Simulation summary

Within r2SCAN+rVV10, Reuss's bound at 300 K, KNaTe (#129) is found to have a r2SCAN+rVV10 bulk modulus (Reuss average) at 300 K of 17.3 GPa. Within r2SCAN+rVV10, Reuss's bound at 300 K, Na2CdSnS4 (I-42m) is found to have a r2SCAN+rVV10 bulk modulus (Reuss average) at 300 K of 29 GPa. Within r2SCAN+rVV10, Reuss's bound at 300 K, K<sub>4</sub>BeSb<sub>2</sub> (#166) is found to have a r2SCAN+rVV10 bulk modulus (Reuss average) at 300 K of 14 GPa.